Vanadium incorporated on the Mg sublattice in magnesium aluminate (Cmcm, orthorhombic) (1 out of 10) was studied in HSE06, where its lattice parameter along the a axis equals 2.778 Å, its b-axis length equals 9.180 Å, its c-axis length equals 9.374 Å and its change in cell volume per atom equals 0.611 %.